formula & space group & system & functional & remark & result \\
\hline
NiW$_{3}$B$_{4}$ & Cm, #8 & - & HISS & - & V/N 9.8 Å³ per atom \\
SrPdTe & I4$_{1}$md, #109 & - & HSE06 & - & theoretical smallest direct gap 0.997 eV \\
SnPb3S3Se & Cm & - & r2SCAN & doubtful & electron effective mass 0.16 m₀ \\
V$_{3}$Co$_{4}$Zn & R$\bar{3}$m, #166 & - & MACE-MPA-0 (machine-learned potential) & - & VRH shear modulus G 37.44 GPa; VRH Young's modulus 104.8 GPa; elastic constant C$_{11}$ 273.7 GPa; elastic constant C$_{12}$ 143.3 GPa; elastic constant C$_{13}$ 118.8 GPa; elastic constant C$_{33}$ 258.6 GPa \\
Rb2LiYCl6 & Fm-3m & - & HSE06 & - & V/N 28.1 Å³ per atom \\
RbIF$_{2}$ & P6$_{3}$/mmc, #194 & - & PBEsol & - & V/N 28.6 Å³ per atom \\
AuNi$_{5}$Sn$_{2}$ & I4/mmm, #139 & - & PBEsol & - & VRH shear modulus G 67.98 GPa; VRH Young's modulus 181.2 GPa; elastic constant C$_{11}$ 253.7 GPa; elastic constant C$_{12}$ 135.1 GPa; elastic constant C$_{13}$ 155.0 GPa; elastic constant C$_{33}$ 229.6 GPa \\
ZrPb$_{2}$ & Cmcm, #63 & - & LDA & - & electronic DOS in a window of about ±0.2 eV centered on the Fermi energy 0.393 states/eV per atom \\
InAlN2 & P3m1 & at 4 GPa & PET-OMAD-S (machine-learned potential) & - & direction-averaged lattice contribution to the thermal conductivity at 300 K 84.81 W/m-K; lattice contribution to the thermal conductivity normal to the c axis at 300 K 96.00 W/m-K; lattice contribution to the c-axis thermal conductivity at 300 K 62.41 W/m-K; directionally averaged lattice thermal conductivity at 300 K without isotope scattering 85.77 W/m-K \\
AgZnVSO3 & P1 & - & r2SCAN & - & V/N 16.9 Å³ per atom \\
Cu$_{4}$Sn$_{2}$Se$_{3}$STe$_{2}$ & P1, #1 & - & r2SCAN & - & VRH shear modulus G 23.94 GPa; VRH Young's modulus 63.23 GPa; ν$_{H}$ 0.321; polycrystalline longitudinal sound velocity 3.966 km/s; isotropic aggregate V$_{S}$ 2.037 km/s; elastic Debye temperature θ$_{D}$ 234.3 K \\
hexagonal Mn$_{3}$Sn & P6$_{3}$/mmc, #194 & - & PBEsol & - & formation energy from the elements 0.11 eV/atom \\
BaPt4Ga & F-43m & - & r2SCAN+SOC & - & electronic DOS in a window of about ±0.2 eV centered on the Fermi energy 0.312 states/eV per atom \\
SrBiAsO$_{6}$ & P312, #149 & +2.4% biaxial strain in the (0001) plane, other dimensions held & r2SCAN+D3(BJ) & - & ΔE vs. the undeformed cell 16.48 meV/atom; average in-plane stress (σ$_{xx}$ + σ$_{yy}$)/2 (tensile > 0) 7.434 GPa \\
ZrInSi$_{2}$ & P4/mmm, #123 & on the lattice of ZrInAl2 & LAK & doubtful & mean magnitude of the group velocity on the Fermi surface 6.932 10⁵ m/s \\
GePb$_{2}$Si$_{2}$C$_{4}$Sn & P1, #1 & +1% uniaxial strain along [001] & r2SCAN & - & theoretical bandgap energy 0.63 eV \\
RuNi$_{2}$Al$_{2}$Ge & I4/mmm, #139 & - & PBEsol & - & V/N 12.3 Å³ per atom \\
CSi$_{2}$Ge$_{2}$ & Cm, #8 & - & PET-MAD-S 1.6 (machine-learned potential) & - & elastic Debye temperature θ$_{D}$ 530.5 K \\
Au5Tl & Cmmm & - & PBEsol & - & bulk modulus 136 GPa \\
AuAgCuZn & F$\bar{4}$3m, #216 & - & r2SCAN & - & electron-phonon interaction constant lambda 0.372; 300 K electron mean free path 14.89 nm \\
Al$_{3}$GaSb$_{2}$Bi$_{2}$ & Fmm2, #42 & -1% uniaxial strain along [010] & PBEsol & - & ΔE vs. the undeformed cell 0.678 meV/atom; axial stress under uniaxial loading (tensile positive) -0.717 GPa \\
TaNbW6 & P4/mmm & - & PET-OMat-S (machine-learned potential) & - & elastic constant C$_{44}$ 98.19 GPa; ν$_{H}$ 0.322; polycrystalline longitudinal sound velocity 4.875 km/s; isotropic aggregate V$_{S}$ 2.497 km/s; elastic Debye temperature θ$_{D}$ 326.4 K \\
Cu$_{2}$CdGeTe$_{4}$ & I$\bar{4}$2m, #121 & at 1.5 GPa & HSE06 & - & theoretical smallest direct gap 0.834 eV \\
BaMg$_{2}$PtSi & I4mm, #107 & - & PBEsol & - & in-plane ρ$_{0}$ × λ (⊥ c) 26.87 10⁻¹⁶ Ω m²; ρλ along the c-axis 14.01 10⁻¹⁶ Ω m²; ν$_{H}$ 0.312; polycrystalline longitudinal sound velocity 3.965 km/s; isotropic aggregate V$_{S}$ 2.072 km/s; elastic Debye temperature θ$_{D}$ 243.2 K \\
Sr$_{2}$Al$_{2}$Si$_{2}$P$_{5}$N & P1, #1 & - & PBEsol & doubtful & reciprocal of the direction-averaged inverse hole effective mass 0.611 m₀ \\
TiNbZn6 & P4/mmm & - & r2SCAN & - & formation energy from the elements -0.21 eV/atom \\
In$_{4}$Ga$_{2}$P$_{3}$As$_{3}$ & P3m1, #156 & - & r2SCAN & without LO-TO splitting & ω$_{max}$(Γ) 364 1/cm \\
double perovskite Sr$_{2}$AlNbO$_{6}$ & - & +4.5% uniaxial strain along [111], other dimensions held & LDA (VWN) & - & theoretical bandgap energy 2.82 eV \\
rutile SnO2 & P42/mnm & -3% uniaxial strain along [001], other dimensions held & r2SCAN & - & ΔE vs. the undeformed cell 16.66 meV/atom; axial stress under uniaxial loading (tensile positive) -14.44 GPa \\
SiS2 & Pna21 & +1.5% biaxial strain in the (001) plane & r2SCAN & - & theoretical smallest direct gap 3.639 eV \\
Al2HfZn3 & P4/mmm & - & r2SCAN & - & electronic DOS in a window of about ±0.2 eV centered on the Fermi energy 0.370 states/eV per atom; Drude plasma energy ħω_p averaged over directions 6.389 eV; ab-plane unscreened plasma frequency 7.595 eV; Drude plasma energy ħω_p along the c axis 2.659 eV; mean ρ$_{0}$ × λ over crystal directions 11.86 10⁻¹⁶ Ω m²; in-plane ρ$_{0}$ × λ (⊥ c) 8.645 10⁻¹⁶ Ω m² \\
LaYGeMoO$_{8}$ & I$\bar{4}$, #82 & - & PBEsol & - & relative permittivity ε$_{r}$ (electronic contribution, averaged over directions) 4.782; isotropically averaged refractive index n(λ → ∞) 2.187; birefringence (n$_{e}$ − n$_{o}$) -0.063 \\